{"compound": "monoclinic Sc4Zr2Sn3N3", "space_group": "C2/c, No. 15", "method": "r2SCAN", "resistivity × MFP, worst axis [×10⁻¹⁶ Ω m²]": 38.2}
{"compound": "monoclinic Ag2Cr2SbS6", "space_group": "C2/m, No. 12", "method": "r2SCAN", "pressure coefficient of the band gap dE_g/dP [meV/GPa]": -17.8, "calculated ∂E_g/∂(ln V) [eV]": 0.90, "calculated a_V (lowest direct gap) [eV]": -0.17, "d(log moment)/d(log volume)": 0.56, "B [GPa]": 50.4}
{"compound": "tetragonal SrAcCrO4", "space_group": "I4mm, No. 107", "method": "r²SCAN+U", "Cr–O nearest-neighbor distance [Å]": 1.96, "Ac–O nearest-neighbor distance [Å]": 2.47, "Sr–O nearest-neighbor distance [Å]": 2.52}
{"compound": "rhombohedral RbInI4", "space_group": "R3c, No. 161", "method": "HSE06", "calculated E_g^dir [eV]": 3.47, "calculated band gap with SOC [eV]": 3.16, "calculated direct gap E_g,dir with spin-orbit coupling included [eV]": 3.16}
{"compound": "monoclinic La6SbP2S3", "space_group": "C2/m, No. 12", "method": "r²SCAN+rVV10", "average volume of lanthanum atoms by Bader partitioning [Å³]": 22.9, "average volume of antimony atoms by Bader partitioning [Å³]": 39.5, "average volume of phosphorus atoms by Bader partitioning [Å³]": 32.5, "average volume of sulfur atoms by Bader partitioning [Å³]": 29.8}
{"compound": "rhombohedral MgNiCo3O8", "space_group": "R-3m, No. 166", "method": "r²SCAN+U", "hole effective mass m_h* in the (001) plane [m₀]": 1.3, "m_h* (∥ c) [m₀]": 14}
{"compound": "rhombohedral YRh4Al3", "space_group": "R-3m, No. 166", "method": "r2SCAN", "average volume of yttrium atoms by Bader partitioning [Å³]": 12.8, "average volume of rhodium atoms by Bader partitioning [Å³]": 21.9, "average volume of aluminum atoms by Bader partitioning [Å³]": 6.4}
{"compound": "rhombohedral La2Fe3Ni", "space_group": "R-3m, No. 166", "method": "r2SCAN", "average volume per atom [Å³ per atom]": 17.8}
{"compound": "triclinic CuAuF4", "space_group": "P-1, No. 2", "method": "r2SCAN", "electron effective mass at 7° from [01−1] [m₀]": 2.0, "electron effective mass at 9° from [1−1−1] [m₀]": 4.0, "electron effective mass at 22° from [110] [m₀]": 43}
{"compound": "orthorhombic Mg5Al2Sb6", "space_group": "Pbam, No. 55", "method": "r²SCAN+rVV10", "Bader partial charge averaged over Mg sites [e]": 1.59, "Bader partial charge averaged over Al sites [e]": 1.73, "Bader partial charge averaged over Sb sites [e]": -1.90}
{"compound": "tetragonal Pt4Cu15Au", "space_group": "P4/mmm, No. 123", "method": "r2SCAN", "reflectivity at 450 nm [%]": 58, "reflectivity at 550 nm [%]": 63, "reflectivity at 633 nm [%]": 67, "reflectivity at 650 nm [%]": 68}
{"compound": "SrCa5Au6", "space_group": "Cmmm", "method": "r2SCAN", "second-order elastic constant C44 [GPa]": 21.2, "second-order elastic constant C55 [GPa]": 22.8, "second-order elastic constant C66 [GPa]": 19.3}
{"compound": "K2WOCl5", "space_group": "I4mm", "method": "r²SCAN+U+rVV10", "conduction-band effective mass [m₀]": 3.30}
{"compound": "monoclinic TlNBr", "space_group": "P21/c, No. 14", "method": "r²SCAN+rVV10", "EFG V_zz (Br) [×10²¹ V/m²]": -1.21, "Br quadrupolar asymmetry parameter η_Q": 0.91, "magnitude of e²qQ/h at the Br site [MHz]": 9.05, "highest Br NQR frequency [MHz]": 5.12}
{"compound": "cubic MgTiCoNi", "space_group": "F-43m, No. 216", "method": "r2SCAN", "unscreened free-carrier plasma energy ħω_p [eV]": 3.90, "ħω of the lowest plasmon [eV]": 15.08, "solar-weighted absorptance of an optically thick sample [%]": 45, "luminous transmittance T_lum for a 10 nm thin film [%]": 20, "⟨ε_2^inter⟩ (800–2500 nm)": 22}
{"compound": "Pd2SbTe2", "space_group": "P63/mmc", "method": "HSE06", "calculated band gap with SOC [eV]": 0.00}